Compound & Symmetry & System & Method & Remark & Result \\
\hline
cubic Ge4 N8 Si1 Sn1 & F-43m, #216 & - & PBEsol & - & C44 196.8 GPa; Poisson's ratio (Voigt–Reuss–Hill average) 0.245; Vickers hardness (empirical model) 21.53 GPa \\
Bi1 F2 Sr2 & - & (101) surface slab, ca. 8 Å thick, in the ordered crystal's own setting, outermost F sites occupied by H & r2SCAN & doubtful & DOS near E$_{F}$ (about ±0.2 eV) 0.289 states/eV per atom \\
monoclinic C3 N1 P2 Rh1 Sr3 & Pm, #6 & - & r2SCAN & - & Voigt–Reuss–Hill shear modulus 17.32 GPa; Young's modulus (Voigt–Reuss–Hill average) 44.26 GPa; Poisson's ratio (Voigt–Reuss–Hill average) 0.278; longitudinal sound velocity v$_{l}$ (polycrystalline) 3.918 km/s; transverse acoustic velocity v$_{T}$ in polycrystalline form 2.174 km/s; θ$_{D}$ from the mean sound velocity 258.7 K \\
tetragonal Al2 Ti3 W1 & P4/mmm, #123 & Re substitutional on W (Re$_{W}$), 1 of 4 replaced & PBEsol & - & DOS near E$_{F}$ (about ±0.4 eV) 0.720 states/eV per atom \\
monoclinic C1 Ge2 Si5 & Cm, #8 & (010) facet, 7.3 Å thick film & PBEsol & - & CBM depth below vacuum 4.42 eV \\
AgTlS & Pnma & (010) surface, 8.7 Å film & PBEsol & - & surface energy σ 0.42 J m-2 \\
tetragonal Cu1 Mg4 Rh3 & I4/mmm, #139 & (100) facet, 6.6 Å thick film & r2SCAN & - & surface energy σ 1.59 J m-2 \\
RuCo2Ni2RhAl6 & Pmm2 & - & HSE06 & - & heat of formation -0.82 eV atom⁻¹ \\